DFT results

formula & symmetry & functional & average volume per atom [A^3/atom] \\
\hline
cubic Ir1 Sc2 & #227 & r²SCAN & 19.2 \\